With r²SCAN+rVV10, we obtain for perovskite BaTiO3 with 1 In for Ti and 1 F for O in 8 formula units (lowest arrangement found, stress-free, space group P1) (remark: not checked against measurements) a maximum deviation of oxygen from its ideal crystallographic position of 0.17 Å and a maximum deviation of fluorine from its ideal crystallographic position of 0.04 Å.
With PBEsol on HSE06 geometries, we obtain for the Ti$_\text{Si}$–C$_\text{Si}$ pair in beta-Si$_3$N$_4$ (charge -1, spin 1/2, about Cs symmetry, nucleus: Si with 4 N at 1.71 to 1.73 Å, 3.15 Å from the atom with the most spin) (remark: the isotropic part lacks core polarization) a ²⁹Si isotropic hyperfine coupling constant of -36.2 MHz and a ²⁹Si dipolar hyperfine coupling T (A∥ = a$_{iso}$ + 2T) of -2.48 MHz.
Calculations on a C$_\text{O}$ center in HfZrO$_4$ (Pc) (on the O sublattice with 2 Hf and 2 Zr neighbours, average bond length 2.19 Å, total magnetization 1 μB for q = -1 and 0 μB for q = -2) with DD-r²SCAN (remark: one charge is never the lowest (negative U)) yield a (-1/-2) thermodynamic transition level above the valence band edge of 3.38 eV and a (-1/-2) thermodynamic transition level below the conduction band edge of 2.95 eV.
With rev-vdW-DF2, we obtain for outward diffusion of O at the Pt(111) surface (the most weakly bound atom of an adsorbed layer of 14.8 O atoms/nm² (7 per cell), with the others left on the surface, from its most stable site up to 2.15 Å deep to that on the surface) (remark: not checked against measurements; a host atom moved far off its site; metastable, as a structure with a displaced host atom lies lower; the saddle leads to a state with a displaced host atom; not the effective barrier, as the route passes a lower minimum that would trap the atom) an energy of the saddle point relative to the starting site, without zero-point energy of 1.27 eV.
Calculations on a C atom (bonded to H, 2 C and Mo; C-C 1.39 to 1.42 Å, C-Mo 2.42 Å; one of 5 alike) of intact adsorbed Mo(C6H6)2 on bare (110)-oriented tungsten surface (surface coverage 0.88 nm⁻²) with RPBE ΔSCF on r²SCAN+rVV10 geometries (remark: its lab check passed, but had no case like this; partly dissociated, with a bond stretched by over 18%; a charge-transfer final state, so the main line may lie higher) yield a BE(C 1s) relative to the Fermi edge with single-line experimental calibration of 284.99 eV.
Calculations on an O atom (bonded to 3 In and 1 Ga; 3.09 Å from the defect) at an O vacancy with one H 3.6 Å away (charge -1; as H on metal; the missing O was bonded to 3 In and 1 Ga; the metals nearest to the vacant site are Ga at 1.3 Å, In at 1.7 Å, In at 2.6 Å, In at 2.6 Å and In at 3.7 Å) in a-InGaO (In:Ga = 3:1) with LAK on r²SCAN geometries (remark: such values missed their lab check; a learned potential made the glass; metals trap two of the electrons, and in HSE06 such forms are almost never as stable as charge +1) yield an oxygen-17 quadrupolar coupling C_Q of -2.69 MHz.
Calculations on wurtzite AlN with Y on 33.3% of the cation sites ((0001) film at +1% biaxial strain, one quasi-random Al32Y16N48 cell, uniform polarization reversal through the layered hexagonal structure) with LDA (remark: the same calculation in r2SCAN+rVV10 missed its lab check; real films switch at far lower fields) yield a homogeneous-switching coercive field from the path's steepest slope, forward of 24.0 MV/cm and an intrinsic coercive field for backward switching, from the steepest slope of the energy path of 24.2 MV/cm.
Calculations on one impact of a neutral 25 eV Ar atom on 4H-SiC(0001), with one H on each top Si atom (incident along the normal, aimed at a point 0.1 Å from the highest Si atom, on a line that passes 0.10 Å from H 1.5 Å above the top and 0.10 Å from Si at the top, slab at 0 K, depths below the host's highest atom, negative above it) with r²SCAN molecular dynamics (remark: one trajectory, not a mean) yield a PE gain (t = 1.2 fs) of -0.01 eV, a PE gain (t = 7.1 fs) of 0.12 eV, a PE gain (t = 13 fs) of 1.07 eV, a PE gain (t = 19 fs) of 5.09 eV, a PE gain (t = 22.4 fs) of 8.08 eV and a PE gain (t = 26.5 fs) of 5.60 eV.